Crystal & Symmetry & Method & Magnetic anisotropy constant [MJ/m³] & Magnetic anisotropy energy [meV per magnetic atom] \\
\hline
KCuVCl$_5$ & No. 15 & r2SCAN with spin–orbit coupling & 0.038 & 0.046 \\